First-principles data

CrTiTe₄ (C2/m) | r2SCAN+rVV10 | calculated band gap 0.0 eV
GeSiS4 (I-4), B on Si's site | the study of a defect (r2SCAN, against HSE06's band edges) | dopant's formation energy in mid-gap 0.60 eV
CaZnBi₂ (I4/mmm), (1 0 5)-oriented surface | DFT (r2SCAN) | adsorption energy of whole H2 in r2SCAN -0.12 eV
Cu₂MgSiTe₃S (Cm), (0 1 0)-oriented surface | DFT (r2SCAN) (remark: on (010), next to Cu, Mg and Te) | energy of H2's fragments side by side in r2SCAN 0.26 eV
Na₂Te₄O₉ (P1̄) | hybrid DFT (HSE06) | energy of formation -1.2 eV/atom
NaGdBr₄ (P2/c), (1 1 0)-oriented surface | r2SCAN+rVV10 | surface energy 0.2 J/m2
Rb2PtTe2 (Immm) | r2SCAN+rVV10 | shear modulus 10 GPa | Young's modulus 27 GPa
Ga₂TeS₂ (Cc), (1 0 1̄)-oriented surface | DFT (r2SCAN) | surface energy 0.3 J/m2
thortveitite-type Ca₂As₂O₇, (1 1 0)-oriented surface | the study of adsorption in HSE06+D4 (starting from r2SCAN's structures) | adsorption energy of H by HSE06+D4 0.789 eV
HfPtAl (P6̄2m) | DFT (r2SCAN) | density 12.75 g/cm³ | energy above competing phases 9 meV/atom | cohesive energy 6.32 eV/atom | states at Fermi level 0.65 per eV per atom
Sc₃Ga (P6₃/mmc) | DFT (r2SCAN) | energy of the cheapest swap of two unlike atoms 1.82 eV
Sc₆O₅ (C2/m), (0 2 1)-oriented surface | DFT (r2SCAN) | surface energy 1.4 J/m2